Calculated properties

α-quartz SiO2 (P3_221), tin–fluorine complex (Sn_Si–F_i), charge 0, spin 1/2, about C1 symmetry, nucleus: Si with 4 O at 1.59 to 1.68 Å, 1.68 Å from the atom with the most spin / DD-PBE0 on HSE06 geometries (remark: HSE06, which gave the structure, may spread the hole too far; the isotropic part lacks core polarization) / isotropic ²⁹Si hyperfine coupling a 27.0 MHz / axial ²⁹Si hyperfine coupling b (A∥ = a + 2b) -0.54 MHz
Si-I, carbon–sulfur complex (C_Si–S_Si), charge +1, spin 1/2, about C3v symmetry, nucleus: Si with 4 Si at 2.35 to 2.36 Å, 5.53 Å from the atom with the most spin, mean of 3 alike / r²SCAN on HSE06 geometries (remark: sensitive to the k-mesh; rough, as it's sensitive to the k-mesh; the isotropic part lacks core polarization) / isotropic ²⁹Si hyperfine coupling a -8.71 MHz / axial ²⁹Si hyperfine coupling b (A∥ = a + 2b) -1.87 MHz
beta-Si3N4, interstitial iron atom, charge 0, spin 1, about S6 symmetry, nucleus: Si with 4 N at 1.73 to 1.74 Å, 4.53 Å from the atom with the most spin, mean of 6 alike / r²SCAN on HSE06 geometries (remark: the isotropic part lacks core polarization) / isotropic ²⁹Si hyperfine coupling a 0.89 MHz / axial ²⁹Si hyperfine coupling b (A∥ = a + 2b) -0.23 MHz
4H-SiC (P63mc), B on C's site, 4H polytype, charge 0, spin 1/2, on the quasi-cubic site of C, about C1 symmetry, nucleus: Si with 3 C at 1.87 to 1.91 Å and 1 B at 1.97 Å, 1.97 Å from the atom with the most spin / r²SCAN on HSE06 geometries (remark: the isotropic part lacks core polarization) / isotropic ²⁹Si hyperfine coupling a -13.0 MHz / axial ²⁹Si hyperfine coupling b (A∥ = a + 2b) -13.3 MHz
zinc-blende SiGe (F-43m), vacancy of Si next to interstitial H, an ordered alloy, charge 0, spin 1/2, about Cs symmetry, nucleus: Si with 4 Ge at 2.39 to 2.42 Å, 5.96 Å from the atom with the most spin, mean of 2 alike / HSE (remark: the isotropic part lacks core polarization) / isotropic ²⁹Si hyperfine coupling a -16.7 MHz / axial ²⁹Si hyperfine coupling b (A∥ = a + 2b) -3.67 MHz
sinoite (Si2N2O), aluminum–vacancy complex (Al_Si–V_O), charge 0, spin 1/2, about C1 symmetry, nucleus: Si with 3 N at 1.71 Å, with the most spin / HSE (remark: this charge is never the stable one; the isotropic part lacks core polarization) / isotropic ²⁹Si hyperfine coupling a -356 MHz / axial ²⁹Si hyperfine coupling b (A∥ = a + 2b) -37.2 MHz